First-principles data

Q: What does r2SCAN+rVV10 give for WSiC<sub>2</sub> in R3m (-0.8% strain applied along the [1-100] axis)?
A: The D(E) averaged from about 0.2 eV below to about 0.2 eV above E<sub>F</sub> is 0.394 states/eV per atom and the mean magnitude of the group velocity on the Fermi surface is 3.480 10⁵ m/s.

Q: What does DFT-r2SCAN give for ScCr<sub>5</sub>N<sub>6</sub> in C2/m (P = 4 GPa)?
A: The length of lattice vector a is 5.162 angstrom, the b is 8.939 angstrom, the unit-cell edge length c is 5.159 angstrom, the ρ<sub>calc</sub> is 5.755 g/cm3, the average nearest-neighbour interatomic distance is 2.054 angstrom and the ⟨d⟩ from the Cr site to its 6 NNs is 2.093 angstrom.

Task: estimate the HISS result for C10H8N2S2 in P21/c (at 2 GPa).
Answer: computed band gap 3.8 eV

Q: What does r2SCAN+rVV10 give for TaAg in P4/nmm (at the lattice parameters of TaPd)?
A: The D(E) averaged from about 0.2 eV below to about 0.2 eV above E<sub>F</sub> is 0.810 states/eV per atom and the mean magnitude of the group velocity on the Fermi surface is 4.165 10⁵ m/s.

Q: What does DFT-PBEsol give for MnCN2 in P63/mmc (remark: not the ground state)?
A: The ΔH<sub>f</sub> is 0.0 eV per atom.

Task: estimate the DFT-r2SCAN result for Ba<sub>2</sub>TlPCl<sub>2</sub> in P-6m2 (under biaxial strain of +4.5% in the (0001) plane, other dimensions fixed).
Answer: average nearest-neighbour interatomic distance 3.308 angstrom, shortest Ba–neighbor distance in the first coordination shell 3.252 angstrom and maximum first-shell bond length around barium 3.585 angstrom

Task: estimate the DFT-r2SCAN result for La2CoGa10 in I4/mmm.
Answer: ρ<sub>calc</sub> 7.009 g/cm3, average nearest-neighbour interatomic distance 2.597 angstrom, length of lattice vector a 4.294 angstrom, unit-cell edge length c 26.57 angstrom and ⟨d⟩ from the Co site to its 8 NNs 2.487 angstrom

Task: estimate the PBEsol+D3(BJ) result for SrCaMgPAs in Cmc2<sub>1</sub> (under biaxial strain of +3.6% in the (100) plane, other dimensions fixed).
Answer: computed E<sub>g</sub>^dir 1.161 eV